We ran r2SCAN+rVV10 on Ni<sub>2</sub>PdTe<sub>3</sub> [P2<sub>1</sub>/m, monoclinic] and found that its V<sub>zz</sub>(Pd) is -3.66 ×10²¹ V/m², its EFG asymmetry parameter η at the Pd site is 0.03, its abs(C<sub>Q</sub>) for Pd is 58.4 MHz and its highest Pd NQR frequency is 17.5 MHz.

We ran r2SCAN meta-GGA on NaCrTiS<sub>4</sub> [Cm, monoclinic] and found that its V<sub>zz</sub>(Na) is -0.71 ×10²¹ V/m², its EFG asymmetry parameter η at the Na site is 0.37, its abs(C<sub>Q</sub>) for Na is 1.79 MHz, its highest Na NQR frequency is 0.913 MHz, its V<sub>zz</sub>(Cr) is 1.34 ×10²¹ V/m² and its EFG asymmetry parameter η at the Cr site is 0.82.

When V<sub>2</sub>PTe<sub>2</sub> [R-3m, rhombohedral] is calculated with r2SCAN+rVV10, the V<sub>zz</sub>(V) is 2.72 ×10²¹ V/m², the EFG asymmetry parameter η at the V site is 0.59, the abs(C<sub>Q</sub>) for V is 3.43 MHz, the highest V NQR frequency is 0.707 MHz, the V<sub>zz</sub>(P) is 1.41 ×10²¹ V/m² and the EFG asymmetry parameter η at the P site is 0.57.

We ran r2SCAN meta-GGA on Ti2CoGa3 [P63/mmc] and found that its V<sub>zz</sub>(Ti) is 0.78 ×10²¹ V/m², its EFG asymmetry parameter η at the Ti site is 0.00, its abs(C<sub>Q</sub>) for Ti is 4.67 MHz, its highest Ti NQR frequency is 1.00 MHz, its V<sub>zz</sub>(Co) is 1.18 ×10²¹ V/m² and its EFG asymmetry parameter η at the Co site is 0.00.

We ran r2SCAN+U on MnCr<sub>2</sub>V<sub>3</sub>(PO<sub>4</sub>)<sub>6</sub> [P1, triclinic] and found that its V<sub>zz</sub>(Mn) is 4.68 ×10²¹ V/m², its EFG asymmetry parameter η at the Mn site is 0.06, its abs(C<sub>Q</sub>) for Mn is 37.3 MHz and its highest Mn NQR frequency is 11.2 MHz.

When Mn<sub>6</sub>TaO<sub>12</sub> [R-3, rhombohedral] is calculated with r2SCAN+U, the V<sub>zz</sub>(Ta) is 7.06 ×10²¹ V/m², the EFG asymmetry parameter η at the Ta site is 0.00, the abs(C<sub>Q</sub>) for Ta is 541 MHz and the highest Ta NQR frequency is 116 MHz.

We ran r2SCAN+rVV10 on CsRbK<sub>2</sub>OCl<sub>2</sub> [I4mm, tetragonal] and found that its V<sub>zz</sub>(O) is 0.31 ×10²¹ V/m², its EFG asymmetry parameter η at the O site is 0.00, its abs(C<sub>Q</sub>) for O is 0.190 MHz and its highest O NQR frequency is 0.057 MHz.

When AgAlP<sub>2</sub>Se<sub>6</sub> [C2, monoclinic] is calculated with r2SCAN+rVV10, the V<sub>zz</sub>(P) is -0.099 ×10²¹ V/m² and the EFG asymmetry parameter η at the P site is 0.86.